Q: What does HSE12 give for the (100) surface plane of Sn<sub>2</sub>AuPdLa (P4/nmm, No. 129) (4.6 Å film) (remark: doubtful: it includes the strain energy of another functional's geometry)?
A: The surface energy γ is 0.97 J/m².

Q: What does revTPSS give for the (100) surface plane of Bi<sub>2</sub>S<sub>2</sub>Se (Immm, No. 71) (12.2 Å film) (remark: doubtful: it includes the strain energy of another functional's geometry)?
A: The surface energy γ is 0.29 J/m².

Task: estimate the r²SCAN+SOC result for the (110) surface plane of Pt<sub>2</sub>Ta (I4/mmm, No. 139) (9.5 Å film) (remark: doubtful: it includes the strain energy of another functional's geometry).
Answer: surface energy γ 1.94 J/m²

Task: estimate the rigid-ion Morse (force field) result for the (001) surface plane of SnGeO<sub>4</sub> (Pmmm, No. 47) (9.8 Å film).
Answer: surface energy γ 1.92 J/m²